Simulation summary

[HSE06 + one-dimensional multiphonon theory] monoclinic hafnium oxide [P2_1/c], Sn-on-Hf substitution paired with a vacant O site, on O bonded to 3 Hf at 2.08 Å on average, magnetization 1 μB per cell at charge -1 and 0 μB per cell at charge -2 (remark: such values missed their lab check badly, and real capture can be far faster): direct nonradiative multiphonon electron capture cross section at T = 300 K, initial charge state -1 = 1.2e-16 cm², direct nonradiative multiphonon electron capture cross section at T = 150 K, initial charge state -1 = 3.6e-17 cm², direct nonradiative multiphonon electron capture cross section at T = 450 K, initial charge state -1 = 2e-16 cm², direct multiphonon rate coefficient for electron capture at T = 300 K into the defect with initial charge q = -1 = 1.2e-09 cm³/s, local Arrhenius activation energy of the electron-capture cross-section σn at about 300 K, trap charge -1 before capture = 0.04 eV
[one-shot HSE06 on r²SCAN+rVV10 orbitals and geometries] free-standing TiO2 in the rutile structure (P42/mnm, (101) slab, thickness = 6 cation layers), cell: 2×1, cell area: 50 Å², H2O uptake: 5 per face per cell (remark: the same calculation in r2SCAN+rVV10 missed its lab check): surface energy per unit area (mean of both faces, relative to the crystal and free H2O at 0 K) = -0.37 J/m², adsorption energy per H2O relative to the bare film (negative if favorable) = -0.920 eV
[optB88-vdW//rev-vdW-DF2] SiH3I adsorbed on Si-terminated Mo3Si(110) (remark: the same calculation in rev-vdW-DF2 missed its lab check; some starts fell apart, so it may be short-lived): binding energy to the surface (negative if bound) = -1.58 eV, ΔEf (vs. SiH4(g), HI(g), H2(g)) = -2.25 eV
[PBE0-D3(BJ)//ωB97X-D3(BJ)] the gas-phase dissociative ionization e⁻ + GeMe(NMe2) → Ge(NMe2)⁺ + CH3 + 2 e⁻ (remark: not checked against measurements): reaction threshold energy from thermochemistry at 0 K = 9.15 eV